Calculated properties

When Mn$_3$Fe$_3$Sn$_2$N$_2$ (P$\bar{4}$m2, tetragonal) is calculated with PBE, the magnetic moment is 1.10 μB/atom.

When Ge2BiSbTe5 (P1) (P1 order with 33% unlike pairs) is calculated with r2SCAN+SOC (remark: doubtful: it includes the strain energy of another functional's geometry), the formation energy is -0.05 eV/atom.

We ran PBEsol on Sc4YN5 (Immm) and found that its bulk modulus is 201 GPa.

When As1 Br1 Cu2 (P3m1) is calculated with PET-OMat-S (machine-learned potential) (remark: without LO-TO splitting), the highest zone-center phonon is 263 cm-1.

We ran PBEsol on FeCoO$_2$ (P3m1, trigonal) (uniaxial strain ε = +1.5% along [0001]) and found that its calculated band gap is 0.00 eV.

We ran LDA on Hg7 S1 Se1 Te5 (Cm) and found that its volume is 31.4 Å³/atom.

When AlNbBi2Cl2 (P2/m) is calculated with LDA, the density of states within about 0.2 eV of the Fermi level is 0.639 states/eV per atom.

We ran PBEsol on Zr$_2$VRu$_3$Si$_3$ (Amm2, orthorhombic) (uniaxial strain ε = +1.5% along [001]) and found that its lattice constant a is 3.601 Å, its lattice constant b is 11.09 Å, its lattice constant c is 6.720 Å, its density is 7.682 g/cm³, its mean distance to the nearest neighbour is 2.513 Å and its shortest distance from Si to its first shell of neighbours is 2.372 Å.